CuS2 [Pnnm, no. 58] | PBEsol (remark: not checked against measurements) | ρ₀λ product along a (constant mean free path approximation) 9.40 ×10⁻¹⁶ Ω m² | resistivity–mean free path product for transport along b, constant-λ approximation 14.6 ×10⁻¹⁶ Ω m² | (ρ₀λ)_c, constant mean free path 12.9 ×10⁻¹⁶ Ω m² | direction-averaged ρ₀λ product (constant mean free path approximation) 11.9 ×10⁻¹⁶ Ω m²
Ni at the Σ11 (113)[1-10] symmetric tilt grain boundary in fcc Cu, substituting for Cu, 1.18 solute atoms per nm² | r2SCAN + Landauer transport (remark: this method missed its lab check on pure metals' clean boundaries; the solute hardly binds there; the solute's site lies off the boundary plane; may not be converged) | impurity-induced excess boundary resistance (resistance × area) 0.016 fΩ m² | Sharvin-corrected specific resistance 0.0811 fΩ m² | mean probability of electron backscattering at the interface 8.42 % | G/A (Landauer) 1.038 ×10¹⁵ S/m²
amorphous Si3N4 with 4.3 NH2 and 4.3 NH per nm², carrying the product of N-H* + Mo(NtBu)2(NMe2)2 → N-Mo(NtBu)2(NMe2)* + HNMe2, reaction Mo(NtBu)2(NMe2)* + H2 → MoH(NtBu)2* + HNMe2, 2.33 nm² cell, gas at 10 Pa | transition-state theory on optB88-vdW//r2SCAN+rVV10 (remark: not checked against measurements; its edge-sharing tetrahedra may be unusually reactive; one patch of a glass that a learned potential made; the adsorbed and transition states count from slightly different forms of the surface; the reference surface relaxed to a lower form; the slab has a lower form) | Ea(from adsorbed state, 250 °C) in the Arrhenius rate law 1.44 eV | log k (base 10, k in s⁻¹) for the surface reaction from the adsorbed state at 250 °C -3.8
Nb on Mo's site in free-standing monolayer 2H-MoS2 | HSE06 (remark: such values missed their lab check) | trap level Et − Ev (0/+) -0.19 eV | trap depth Ec − Et (0/+) 2.41 eV | (+1/0) charge transition level relative to the vacuum level -6.56 eV | trap level Et − Ev (-/0) 0.66 eV | trap depth Ec − Et (-/0) 1.57 eV | (0/-1) charge transition level relative to the vacuum level -5.72 eV
hydroxylated monoclinic ZrO2(-111), with 4.5 bridging OH per nm², reaction O-[C4H12NSi]* + Hf(NMe2)4 → O-Hf(NMe2)3* + [C4H12NSi]NMe2* (Hf(NMe2)4 = tetrakis(dimethylamido)hafnium) at a full inhibitor layer of bis(dimethylamino)dimethylsilane (bound by SiMe2(NMe2)2 + H* → SiC4H12N* + C2H7N; 2.3 per nm²), 1.33 nm² cell | r2SCAN+rVV10 (remark: not checked against measurements; from a constrained structure, not a true saddle; the reference layer relaxed to a lower form) | ETS relative to the separated reactants 3.25 eV | surface reaction barrier starting from the adsorbed state 3.82 eV
MoF5(H2O)⁻ (aq), octahedral, S = 1 | ωB97M-V/SMD//B3LYP-D4 with 12 explicit outer waters | total intrinsic atomic orbital (IAO) charge on the outer waters -0.02 e
amorphous InGaZnO4 of low density (5.53 g/cm³), In atom (bonded to 5 O; to 6 O without the defect; 2.52 Å from the defect) at an O vacancy (charge 0; the missing O was bonded to 4 In; nearest metals In at 2.0 Å, In at 2.1 Å, In at 2.5 Å, In at 2.5 Å and Ga at 3.5 Å) | r2SCAN (remark: such values missed their lab check, which had only other elements; a learned potential made the glass) | ¹¹⁵In quadrupole coupling C_Q (eQV_zz/h) 240 MHz | electric field gradient asymmetry parameter 0.71
the gas-phase dissociative ionization e⁻ + WCl5(NCMe) → WCl4(NCMe)⁺ + Cl + 2 e⁻, NCMe: acetonitrile | ωB97M-V//ωB97X-D3(BJ) (remark: not checked against measurements) | reaction threshold energy from thermochemistry at 0 K 9.94 eV
bare Ru(0001), reaction HfCp(NMe2)3 → C11H22HfN3* + H* (by C-H scission; HfCp(NMe2)3 = (cyclopentadienyl)tris(dimethylamido)hafnium) at a full inhibitor layer of benzaldehyde (bound by benzaldehyde → C7H5O* + ½ H2; 2.5 per nm²), 1.57 nm² cell, gas at 10 Pa | transition-state theory on rev-vdW-DF2//r2SCAN+rVV10 (remark: not checked against measurements; a product has no bond to the surface, and might desorb; with estimated vibrations) | log10 kr (reverse reaction, kr in s⁻¹) at 250 °C 8.7
electron-impact ion-pair formation from gas-phase IrBr(CO)2 giving Ir(CO)2⁺ and Br⁻ | PBE0-D3(BJ)//ωB97X-D3(BJ) (remark: not checked against measurements; a ground state's spin is unsure) | reaction threshold energy from thermochemistry at 0 K 8.68 eV
Σ9 (221)[1-10] symmetric tilt grain boundary in rock-salt TiN | RPBE (remark: not checked against measurements) | grain boundary energy 1.982 J/m²
α-cristobalite SiO2(101) with 4.9 Q³ silanols/nm², surface O atom (bonded to Si, and to Hf of the adsorbate; 0.1 Å above the adsorbate-free surface's top heavy atom) beside the adsorbed product of the step O-H* + HfCp2Me2 → O-Hf(C5H5)2Me* + CH4, surface coverage 0.61 nm⁻² | HSE06 ΔSCF on r2SCAN+rVV10 geometries (remark: its lab check passed, but had no case like this; the product may have lower forms) | EB(O 1s) (adsorbate-free surface E_vac = 0, calibrated to one experimental line) 536.47 eV | O 1s BE shift from the substrate signal -1.48 eV
reaction CH4* → CH3* + H* on Al-terminated RuAl(100) precovered with 5.6 CH3 per nm², 1.07 nm² surface supercell | harmonic transition-state theory on RPBE//rev-vdW-DF2 (remark: the reactant is unbound in this method, so this means little) | log10 kf(200 °C) in s⁻¹ -8.2 | log10 kf(300 °C) in s⁻¹ -4.9 | log10 kf(400 °C) in s⁻¹ -2.6
a free-standing (010) film of 6 cation layers cut from monoclinic (P21/c) HfO2, 2×1 cell, bare | r2SCAN+rVV10 (remark: not checked against measurements) | average Bader charge on the cations of cation plane 1, counting inwards from the surface (mean of the two sides) 2.61 e | average Bader charge on the cations of cation plane 2, counting inwards from the surface (mean of the two sides) 2.64 e | average Bader charge on the cations of cation plane 3, counting inwards from the surface (mean of the two sides) 2.65 e
rutile O2Ti [P42/mnm, no. 136], Mn dopant on a Ti site, under the most favourable growth conditions for the dopant, Δμ_Mn = -4 eV and Δμ_Ti = -7.76 eV relative to the elemental phases | r2SCAN with HSE06 band edges (remark: a lower state may be missing; not checked against measurements) | ΔEf(q = +3) with the Fermi energy at the VBM -0.23 eV | ΔEf(q = +2) with the Fermi energy at the VBM 0.41 eV
Zr5AgPb3 [P63/mcm], r2SCAN structure | HSE06 | average carrier speed at the Fermi level 3.30 ×10⁵ m/s
near-interface oxygen vacancy in a-HfO2/a-InGaZn4O7, 5.5 Å into the amorphous HfO2 from interface 2, total charge +2, reaction: H in the O vacancy + H on a nearby anion → the vacancy + H2 | r2SCAN (remark: one path at one site in one model; the H2 is bound to the site; more than one step, with one saddle converged; the reactants have a lower arrangement; only H's modes are counted; not checked against measurements) | ΔE_ZPE‡ (forward, H) -0.139 eV | zero-point energy correction to the forward activation energy, with deuterium -0.098 eV | ΔZPE of the reverse barrier with hydrogen -0.082 eV | ΔZPE of the reverse barrier with deuterium -0.058 eV | ΔZPE of reaction for H -0.057 eV | ZPE(final state) − ZPE(initial state), D isotope -0.040 eV
wurtzite AlN co-doped with Ca (12.5% of cation sites) and Zr (12.5% of cation sites), zero pressure, single Al36Ca6Zr6N48 SQS realization, uniform (no nucleation or domain walls) switching through the layered hexagonal structure | PBEsol (remark: the same calculation in r2SCAN+rVV10 missed its lab check; real films switch at far lower fields) | intrinsic Ec from the steepest slope of the path (forward) 17.2 MV/cm | intrinsic switching field from the maximum slope of the energy path, backward 15.7 MV/cm
w-Zn0.67Mg0.33O with 2.08% Sn and 2.08% compensating vacancies on the cation sublattice, fully relaxed Zn30Mg16SnO48 supercell, one special quasi-random structure | r2SCAN+rVV10 | mean in-plane Born effective charge of Zn (plane normal to c) 2.02 e | mean BEC of Zn along c 2.06 e | mean in-plane Born effective charge of Mg (plane normal to c) 1.88 e | mean BEC of Mg along c 2.01 e | mean in-plane Born effective charge of Sn (plane normal to c) 3.34 e | mean BEC of Sn along c 3.92 e
AlMe3 adsorbed on hydroxylated α-Al2O3(0001), with 15.3 bridging OH per nm², adsorbed without dissociation, 0.73/nm² | RPA@PBEsol//r2SCAN+rVV10 (remark: not checked against measurements; counts from the monomer, though the vapour can be largely dimers) | Ead (negative values indicate attraction to the surface) -1.37 eV
HfO2:Y (tetragonal P42/nmc, 12.5 cat.% Y, compensating V_O at 3.12% of O sites, dopants sequentially filling adjacent cation planes ⊥ polar-phase c axis), σ = 0, Hf28Y4O62 supercell | r2SCAN+rVV10 (remark: not checked against measurements; the tetragonal cell is distorted, and is tetragonal only on average) | polycrystalline bulk modulus in the Hill approximation 212 GPa | modulus of rigidity (Hill average) 82 GPa
Hf-doped BaTiO3 perovskite (6 Hf replacing Ti per 8 f.u.), space group P4mm, single quasi-random configuration, relaxed stress-free cell | r2SCAN+rVV10 (remark: not checked against measurements) | theoretical band gap 3.28 eV
gaseous WCl3Br, name: bromotrichlorotungsten | B2GP-PLYP-D3(BJ)//ωB97X-D3(BJ) (remark: not checked against measurements) | IP_vert 8.05 eV | adiabatic ionization potential 7.87 eV | vertical electron affinity (VEA) 1.51 eV | AEA 2.12 eV | first VDE of the corresponding monoanion 2.72 eV
CuAu-ordered GaAlAs2 [P-4m2], Ag on Al's site, an ordered alloy | r2SCAN with HSE06 band edges (remark: a further charge may be stable) | most positive stable charge state 0.00 e | minimum stable charge state -2 e
ordered Hf0.5Zr0.5O2 [P-1, no. 2], Ge dopant on a Zr site, chemically ordered alloy | r2SCAN with HSE06 band edges (remark: the carriers may be the host's own; a charge may not be stable) | most positive stable charge state 2 e
the gas-phase dissociation In(O2CH)⁺ → In⁺ + O2CH | ωB97M-V//ωB97X-D3(BJ) (remark: not checked against measurements) | dissociation energy (T = 0 K) 1.18 eV
gas-phase dissociative ionization e⁻ + Hacac → CH3CCHC(O)CH3⁺ + OH + 2 e⁻, parent molecule: acetylacetone (enol) | CCSD(T)//ωB97X-D3(BJ) | reaction threshold energy from thermochemistry at 0 K 12.61 eV
solid HfF4 [C2/c], etch reaction HfF4(s) + CH3COOH(g) → HfF3(CH3COO)(g) + HF(g) | rev-vdW-DF2//r2SCAN+rVV10 (remark: only r2SCAN+rVV10 has a lab check's verdict) | overall reaction energy, normalised to the number of atoms removed 2.11 eV
amorphous In-Ga-Zn-O (In:Ga:Zn = 1:4:1), Ga atom (bonded to 4 O; 3.08 Å from the defect) at an O vacancy holding one H (charge -1; as H on metal; the missing O was bonded to 1 In and 2 Ga; nearest metals Ga at 1.5 Å, In at 1.6 Å, Ga at 2.3 Å, Ga at 3.3 Å and Zn at 3.6 Å) | HSE06 on r2SCAN geometries (remark: such values missed their lab check; a learned potential made the glass; metals trap two of the electrons, and in HSE06 such forms are almost never as stable as charge +1) | nuclear quadrupole coupling constant C_Q of ⁷¹Ga 20.4 MHz
the gas-phase dissociation RuF3(OH)⁺ → RuF3⁺ + OH | ωB97M-V//ωB97X-D3(BJ) (remark: not checked against measurements; a ground state's spin is unsure) | dissociation energy (T = 0 K) 2.70 eV
amorphous In-Ga-Zn oxide (In:Ga:Zn = 1:1:2), Zn atom (bonded to 4 O; 1.94 Å from the defect) at an O vacancy (charge +2; the missing O was bonded to 2 Ga and 1 Zn; nearest metals Ga at 1.7 Å, Zn at 1.9 Å, Ga at 1.9 Å, Zn at 3.3 Å and In at 3.3 Å) | HSE06 on r2SCAN geometries (remark: such values missed their lab check; a learned potential made the glass; the structure isn't a minimum in HSE06; includes a lasting rearrangement of the glass) | electric quadrupole interaction constant C_Q(⁶⁷Zn) -16.4 MHz
electron-impact ion-pair formation from gas-phase BH3(CO) giving BH2(CO)⁺ and H⁻ | CCSD(T)//ωB97X-D3(BJ) (remark: not checked against measurements) | reaction threshold energy from thermochemistry at 0 K 11.07 eV